First-principles data

Formula; Symmetry; Case; Method; Result
V2In; I4/mmm, No. 139; -; DFT-r2SCAN; "DOS near EF (about ±0.2 eV) 0.638 states/eV per atom; avg. Fermi velocity vF 3.804 10⁵ m/s; direction-averaged Drude plasma frequency 4.199 eV; intraband plasma energy for polarisation parallel to the basal plane 4.907 eV; product of resistivity and electron mean free path, averaged over directions 12.14 10⁻¹⁶ Ω m²; ρ0λ within the basal plane 8.852 10⁻¹⁶ Ω m²"
ordered Mg0.2Cd0.2Hg0.6S; R3m, No. 160; -4.5% isotropic strain within the (10-10) plane; PBEsol+D3(BJ); "strain energy 20.58 meV/atom; average in-plane normal stress (+ tensile, − compressive) -2.956 GPa"